[HSE06 hybrid DFT] TaMo15 (space group Pm-3m, no. 221): calculated band gap = 0.00 eV
[r2SCAN meta-GGA] ordered Al0.75Ga0.25PS3Se (space group P1, no. 1): lattice constant a = 8.027 Å, lattice constant b = 8.849 Å, lattice constant c = 9.925 Å, density = 2.841 g/cm³, mean distance to the nearest neighbour = 2.115 Å, shortest distance from Al to its first shell of neighbours = 2.272 Å